Simulation summary

## monoclinic ZrO2 (P21/c), Ge on Zr's site next to Nb on Zr's site, charge 0, spin 1/2, about C1 symmetry, nucleus: O with 1 Ge at 1.84 Å and 2 Zr at 2.12 to 2.16 Å, 1.84 Å from the atom with the most spin
HSE results
remark: this charge is never the stable one
¹⁷O principal hyperfine coupling constant (smallest in magnitude): -53.8 MHz
principal component of A(¹⁷O) with the second-largest magnitude: -54.4 MHz
¹⁷O principal hyperfine coupling constant (largest in magnitude): -94.3 MHz
core-polarization contribution to the ¹⁷O isotropic hyperfine coupling constant: 10.1 MHz

## alpha-Al$_2$O$_3$, (Y$_\text{Al}$ + Y$_\text{Al}$) complex, charge +2, spin 1, about C1 symmetry, nucleus: O with 3 Al at 1.85 to 1.90 Å and 1 Y at 2.15 Å, 2.28 Å from the atom with the most spin
HSE results
¹⁷O principal hyperfine coupling constant (smallest in magnitude): -2.73 MHz
principal component of A(¹⁷O) with the second-largest magnitude: -2.79 MHz
¹⁷O principal hyperfine coupling constant (largest in magnitude): -42.3 MHz
core-polarization contribution to the ¹⁷O isotropic hyperfine coupling constant: 10.8 MHz

## monoclinic HfO$_2$ (P2$_1$/c), (W$_\text{Hf}$ + O$_\text{i}$) complex, charge -1, spin 1/2, about C1 symmetry, nucleus: O with 1 W at 2.05 Å, 2 Hf at 2.06 to 2.09 Å and 1 O at 2.33 Å, 2.05 Å from the atom with the most spin
HSE results
¹⁷O principal hyperfine coupling constant (smallest in magnitude): 0.94 MHz
principal component of A(¹⁷O) with the second-largest magnitude: 4.54 MHz
¹⁷O principal hyperfine coupling constant (largest in magnitude): -8.24 MHz
core-polarization contribution to the ¹⁷O isotropic hyperfine coupling constant: 0.43 MHz

## alpha-quartz SiO2 (P3221), Ga on Si's site next to P on Si's site, charge +1, spin 1/2, about C1 symmetry, nucleus: O with 1 Si at 1.69 Å and 1 Ga at 1.92 Å, with the most spin
HSE results
remark: HSE06, which gave the structure, may spread the hole too far
¹⁷O principal hyperfine coupling constant (smallest in magnitude): 73.3 MHz
principal component of A(¹⁷O) with the second-largest magnitude: 74.5 MHz
¹⁷O principal hyperfine coupling constant (largest in magnitude): -298 MHz
core-polarization contribution to the ¹⁷O isotropic hyperfine coupling constant: 104 MHz